First-principles data

DFT-r2SCAN gives Ti3GaC in Pm-3m a bulk modulus B of 164 GPa.